Q: What does RPBE give for PdSi (Pnma) (MnP-type structure, axes b < a < c, in tension along [001], other stresses relaxed)?
A: The true stress σ at a tensile strain of 15% is 9.76 GPa, the true stress σ at a tensile strain of 16.2% is 9.60 GPa and the true stress σ at a tensile strain of 17.5% is 9.39 GPa.

Q: What does DFT-r2SCAN give for an In atom (neighbours O at 2.05, 2.11, 2.12, 2.19, 2.20 and 2.38 Å; nearest metal In at 3.07 Å) in In-Ga-O in the amorphous phase (In:Ga at. ratio 1:2) (defect-free quenched configuration #4) (remark: not checked against measurements; a learned potential made the glass)?
A: The In 1s binding energy shift in the initial-state approximation, relative to the In mean in the pristine film is -0.43 eV.